1. monoclinic B₂AsP (Cm, #8): r2SCAN average distance from P to its 4 nearest neighbors 1.984 Å, average distance from As to its 4 nearest neighbors 2.051 Å
2. monoclinic CdMgSi₂Sb₂P₂ (C2, #5): r2SCAN average distance from P to its 4 nearest neighbors 2.455 Å, average distance from Sb to its 4 nearest neighbors 2.662 Å